Calculated properties

r2SCAN molecular dynamics gives one impact of a neutral 8 eV He atom on clean W(100) surface (perpendicular impact on a slab at 0 K, lateral offsets of 0.77 Å from an uppermost W and 1.23 Å from W lying 1.5 Å below the top, depth positive below the highest host atom) (remark: one trajectory, not a mean) a projectile nearest-neighbour distance after 0.7 fs of 3.51 Å, a projectile nearest-neighbour distance after 4 fs of 2.88 Å, a projectile nearest-neighbour distance after 7.3 fs of 2.26 Å, a projectile nearest-neighbour distance after 10.8 fs of 1.66 Å, a projectile nearest-neighbour distance after 14.6 fs of 1.29 Å and a projectile nearest-neighbour distance after 16 fs of 1.38 Å.
r2SCAN molecular dynamics predicts that one impact of a neutral 25 eV H atom on fluorinated monoclinic HfO2(-111), with 18.3 F per nm² (incident along the normal, on a line that passes 1.14 Å from F 1.0 Å above the top and 1.30 Å from Hf 0.5 Å below the top, slab at 0 K, depths below the host's highest atom, negative above it) (remark: one trajectory, not a mean) has a projectile nearest-neighbour distance after 42.8 fs of 2.87 Å.
r2SCAN molecular dynamics predicts that one impact of a neutral 6.8 eV Xe atom on clean Pt(111) surface (incident at 30° from the normal, on a line that passes 0.39 Å from Pt at the top and 0.99 Å from Pt 2.3 Å below the top, slab at 0 K, depths below the host's highest atom, negative above it) (remark: one trajectory, not a mean) has a projectile nearest-neighbour distance after 1.3 fs of 4.43 Å, a projectile nearest-neighbour distance after 24 fs of 3.90 Å, a projectile nearest-neighbour distance after 44.4 fs of 3.44 Å, a projectile nearest-neighbour distance after 65 fs of 2.80 Å, a projectile nearest-neighbour distance after 87 fs of 2.20 Å and a projectile nearest-neighbour distance after 97.5 fs of 2.06 Å.
r2SCAN molecular dynamics predicts that one impact of a neutral 5 eV Ar atom on (0001) face of graphite (θi = 60° from the normal, impact parameters b1 = 1.42 Å and b2 = 1.17 Å (both top-layer C), Ts = 0 K, depth = 0 at the topmost host atom, negative above) (remark: one trajectory, not a mean) has a projectile nearest-neighbour distance after 72.8 fs of 2.58 Å, a projectile nearest-neighbour distance after 88.4 fs of 2.80 Å, a projectile nearest-neighbour distance after 104 fs of 3.09 Å, a projectile nearest-neighbour distance after 119.6 fs of 3.26 Å, a projectile nearest-neighbour distance after 150.7 fs of 3.46 Å and a projectile nearest-neighbour distance after 166.3 fs of 3.68 Å.
r2SCAN molecular dynamics gives one impact of a neutral 25 eV Ar atom on amorphous SiO₂ with 1.4 free OH groups per nm² (incident along the normal, on a line that passes 1.52 Å from O 3.6 Å below the top and 1.12 Å from O 6.3 Å below the top, slab at 0 K, depths below the host's highest atom, negative above it) (remark: one trajectory, not a mean; a learned potential made the glass) a projectile nearest-neighbour distance after 517.5 fs of 3.73 Å.
r2SCAN molecular dynamics predicts that one impact of a neutral 25 eV Ar atom on clean Cu(111) surface (impact along the surface normal, target point offset 0.1 Å from the highest Cu, initial lateral distances 0.10 Å to top Cu and 1.36 Å to subsurface Cu (2.1 Å deep), substrate temperature 0 K, depths referenced to the highest host atom, positive inward) (remark: one trajectory, not a mean) has a projectile nearest-neighbour distance after 1.2 fs of 3.97 Å, a projectile nearest-neighbour distance after 7.1 fs of 3.32 Å, a projectile nearest-neighbour distance after 13 fs of 2.68 Å, a projectile nearest-neighbour distance after 19 fs of 2.03 Å, a projectile nearest-neighbour distance after 25.6 fs of 1.44 Å and a projectile nearest-neighbour distance after 27.1 fs of 1.39 Å.
r2SCAN molecular dynamics predicts that one impact of a neutral 25 eV Cl atom on clean Si(100) surface with the p(2×2) buckled-dimer reconstruction (impact along the surface normal, target point offset 0.1 Å from the highest Si, initial lateral distances 0.10 Å to top Si and 1.82 Å to subsurface Si (1.4 Å deep), substrate temperature 0 K, depths referenced to the highest host atom, positive inward) (remark: one trajectory, not a mean) has a projectile nearest-neighbour distance after 0.8 fs of 3.77 Å, a projectile nearest-neighbour distance after 6.1 fs of 3.14 Å, a projectile nearest-neighbour distance after 11.3 fs of 2.50 Å, a projectile nearest-neighbour distance after 16.4 fs of 1.86 Å, a projectile nearest-neighbour distance after 22.2 fs of 1.39 Å and a projectile nearest-neighbour distance after 23.3 fs of 1.42 Å.